DFT results

| Compound | Symmetry | Method | Result |
|---|---|---|---|
| orthorhombic SiP2 | Pnma | r2SCAN+rVV10 | root-mean-square displacement of Si along one axis at 298 K 0.100 angstrom; root-mean-square displacement of P along one axis at 298 K 0.103 angstrom |
| matlockite-type BaIF | No. 129 | r2SCAN+rVV10 | root-mean-square displacement of Ba along one axis at 298 K 0.108 angstrom; root-mean-square displacement of I along one axis at 298 K 0.121 angstrom; root-mean-square displacement of F along one axis at 298 K 0.121 angstrom |
| monoclinic Na$_{3}$BiO$_{4}$ | No. 13 | r2SCAN | root-mean-square displacement of Na along one axis at 298 K 0.113 angstrom; root-mean-square displacement of Bi along one axis at 298 K 0.067 angstrom; root-mean-square displacement of O along one axis at 298 K 0.086 angstrom |
| monoclinic La$_{4}$N$_{2}$Te$_{2}$Se | No. 12 | r2SCAN+rVV10 | root-mean-square displacement of La along one axis at 298 K 0.087 angstrom; root-mean-square displacement of N along one axis at 298 K 0.093 angstrom; root-mean-square displacement of Te along one axis at 298 K 0.102 angstrom; root-mean-square displacement of Se along one axis at 298 K 0.092 angstrom |
| cubic Ba$_{2}$AlNbO$_{6}$ | No. 225 | r2SCAN | root-mean-square displacement of Ba along one axis at 298 K 0.066 angstrom; root-mean-square displacement of Al along one axis at 298 K 0.065 angstrom; root-mean-square displacement of Nb along one axis at 298 K 0.052 angstrom; root-mean-square displacement of O along one axis at 298 K 0.071 angstrom |
| BaCaMgAs2 | Cmc21 | r2SCAN+rVV10 | root-mean-square displacement of Ba along one axis at 298 K 0.109 angstrom; root-mean-square displacement of Ca along one axis at 298 K 0.101 angstrom; root-mean-square displacement of Mg along one axis at 298 K 0.101 angstrom; root-mean-square displacement of As along one axis at 298 K 0.095 angstrom |
| trigonal Cs$_{2}$SnAs$_{2}$O$_{6}$ | No. 164 | r2SCAN | root-mean-square displacement of Cs along one axis at 298 K 0.152 angstrom; root-mean-square displacement of Sn along one axis at 298 K 0.091 angstrom; root-mean-square displacement of As along one axis at 298 K 0.093 angstrom; root-mean-square displacement of O along one axis at 298 K 0.109 angstrom |
| tetragonal Cs$_{2}$RbF$_{3}$ | No. 139 | r2SCAN | root-mean-square displacement of Cs along one axis at 298 K 0.148 angstrom; root-mean-square displacement of Rb along one axis at 298 K 0.160 angstrom; root-mean-square displacement of F along one axis at 298 K 0.168 angstrom |
| double perovskite Ba$_{2}$MgMoO$_{6}$ | - | r2SCAN | root-mean-square displacement of Ba along one axis at 298 K 0.075 angstrom; root-mean-square displacement of Mg along one axis at 298 K 0.072 angstrom; root-mean-square displacement of Mo along one axis at 298 K 0.055 angstrom; root-mean-square displacement of O along one axis at 298 K 0.081 angstrom |
| cubic Au | No. 225 | r2SCAN | root-mean-square displacement of Au along one axis at 298 K 0.107 angstrom |
| Ag2GeO3 | P212121 | r2SCAN | root-mean-square displacement of Ag along one axis at 298 K 0.125 angstrom; root-mean-square displacement of Ge along one axis at 298 K 0.096 angstrom; root-mean-square displacement of O along one axis at 298 K 0.119 angstrom |
| hexagonal La$_{4}$NS$_{3}$Cl$_{3}$ | No. 186 | r2SCAN | root-mean-square displacement of La along one axis at 298 K 0.104 angstrom; root-mean-square displacement of N along one axis at 298 K 0.091 angstrom; root-mean-square displacement of S along one axis at 298 K 0.111 angstrom; root-mean-square displacement of Cl along one axis at 298 K 0.134 angstrom |
| orthorhombic CrWO$_{4}$ | No. 65 | r2SCAN+U | root-mean-square displacement of Cr along one axis at 298 K 0.052 angstrom; root-mean-square displacement of W along one axis at 298 K 0.050 angstrom; root-mean-square displacement of O along one axis at 298 K 0.067 angstrom |
| triclinic Mg$_{2}$SnVO$_{6}$ | No. 1 | r2SCAN+U | root-mean-square displacement of Mg along one axis at 298 K 0.071 angstrom; root-mean-square displacement of Sn along one axis at 298 K 0.057 angstrom; root-mean-square displacement of V along one axis at 298 K 0.058 angstrom; root-mean-square displacement of O along one axis at 298 K 0.071 angstrom |
| cubic Ba$_{2}$GaNbO$_{6}$ | No. 225 | r2SCAN | root-mean-square displacement of Ba along one axis at 298 K 0.070 angstrom; root-mean-square displacement of Ga along one axis at 298 K 0.063 angstrom; root-mean-square displacement of Nb along one axis at 298 K 0.054 angstrom; root-mean-square displacement of O along one axis at 298 K 0.076 angstrom |
| MnV2Se2S2 | C2/m | r2SCAN | root-mean-square displacement of Mn along one axis at 298 K 0.105 angstrom; root-mean-square displacement of V along one axis at 298 K 0.078 angstrom; root-mean-square displacement of Se along one axis at 298 K 0.078 angstrom; root-mean-square displacement of S along one axis at 298 K 0.080 angstrom |
| tetragonal Zn$_{2}$SiS$_{4}$ | No. 121 | r2SCAN | root-mean-square displacement of Zn along one axis at 298 K 0.106 angstrom; root-mean-square displacement of Si along one axis at 298 K 0.089 angstrom; root-mean-square displacement of S along one axis at 298 K 0.097 angstrom |
| AlVMoO6 | P42nm | r2SCAN+U | root-mean-square displacement of Al along one axis at 298 K 0.061 angstrom; root-mean-square displacement of V along one axis at 298 K 0.069 angstrom; root-mean-square displacement of Mo along one axis at 298 K 0.062 angstrom; root-mean-square displacement of O along one axis at 298 K 0.067 angstrom |
| MgCd3S4 | P-43m | r2SCAN+rVV10 | root-mean-square displacement of Mg along one axis at 298 K 0.122 angstrom; root-mean-square displacement of Cd along one axis at 298 K 0.133 angstrom; root-mean-square displacement of S along one axis at 298 K 0.118 angstrom |
| monoclinic Sr$_{5}$P$_{8}$ | No. 12 | r2SCAN+rVV10 | root-mean-square displacement of Sr along one axis at 298 K 0.104 angstrom; root-mean-square displacement of P along one axis at 298 K 0.089 angstrom |
| Cu3AsSe3S | Cm | r2SCAN | root-mean-square displacement of Cu along one axis at 298 K 0.127 angstrom; root-mean-square displacement of As along one axis at 298 K 0.093 angstrom; root-mean-square displacement of Se along one axis at 298 K 0.103 angstrom; root-mean-square displacement of S along one axis at 298 K 0.104 angstrom |
| tetragonal ZrCo$_{2}$Si$_{2}$ | No. 139 | r2SCAN | root-mean-square displacement of Zr along one axis at 298 K 0.064 angstrom; root-mean-square displacement of Co along one axis at 298 K 0.057 angstrom; root-mean-square displacement of Si along one axis at 298 K 0.060 angstrom |
| monoclinic K$_{4}$P$_{2}$O$_{6}$·4H$_{2}$O | No. 9 | r2SCAN | root-mean-square displacement of K along one axis at 298 K 0.152 angstrom; root-mean-square displacement of H along one axis at 298 K 0.184 angstrom; root-mean-square displacement of P along one axis at 298 K 0.110 angstrom; root-mean-square displacement of O along one axis at 298 K 0.152 angstrom |
| tetragonal ordered GaSb$_{0.5}$P$_{0.5}$ | No. 122 | r2SCAN | root-mean-square displacement of Ga along one axis at 298 K 0.093 angstrom; root-mean-square displacement of Sb along one axis at 298 K 0.087 angstrom; root-mean-square displacement of P along one axis at 298 K 0.085 angstrom |